[TPSS] rhombohedral BaBiSSe (space group #160), on the lattice of CaBiSeS: DOS near E_F (about ±0.2 eV) = 0.500 states/eV per atom, mean carrier speed at the Fermi energy = 4.355 10⁵ m/s
[PET-OMat-S (machine-learned potential)] rhombohedral O2PdZn (space group #166): lowest optical phonon frequency at Γ (imaginary shown as negative) = 145.7 1/cm
[hybrid DFT (HSE06)] tetragonal FeMgPd6 (space group #123): net magnetization = 0.6 μB/atom
[DFT-PBEsol] tetragonal CaCo2Ge2 (space group #139), on the lattice of GdCo2Ge2: mean NN distance = 2.450 Å, avg. NN distance at the Ca site (16 neighbors) = 3.125 Å
[DFT (r2SCAN)] trigonal BeCd2Se2Te (space group #156): volume per atom = 27 Å³ per atom
[PBEsol+DMFT] tetragonal Fe12La (space group #139): largest persistent d-electron local moment in the paramagnet = 1.889 μB, largest instantaneous d-electron local moment = 2.454 μB, quasiparticle mass enhancement = 4.081
[DFT (LDA)] trigonal Ge2S3Sn (space group #164): volume per atom = 20 Å³ per atom
[DFT-PBEsol] monoclinic indium(I) sulfide (In2S) (space group #12): avg. NN distance at the S site (5 neighbors) = 2.738 Å